Simulation summary

We ran HSE06 hybrid DFT on a defect pair of a substitutional calcium impurity at the aluminum site and a substitutional nitrogen impurity at the oxygen site (CaAl–NO) in corundum (Al2O3) (charge -1, spin 1/2, about C1 symmetry, nucleus: Ca with 5 O at 2.07 to 2.29 Å and 1 N at 2.31 Å, part of the defect, 2.31 Å from the atom with the most spin) (remark: the isotropic part lacks core polarization) and found that its isotropic hyperfine coupling constant a_iso of ⁴³Ca is -16.7 MHz and its anisotropic ⁴³Ca hyperfine constant b (A∥ = a + 2b) is -4.43 MHz.